Within r²SCAN, Co$_2$GaB (space group Cmcm) is found to have a site magnetic moment (max.) of 1.67 Bohr magnetons, a saturation magnetization of 0.67 T, an absolute spin polarisation at the Fermi level of 29 % and an energy of the lowest non-ferromagnetic order relative to the ferromagnetic state of 14 meV per magnetic atom.